DFT results

Q: What does DFT (PBEsol) give for BaSrSe2O6 (R-3, No. 148) (remark: doubtful)?
A: The average electron effective mass is 1.77 m₀.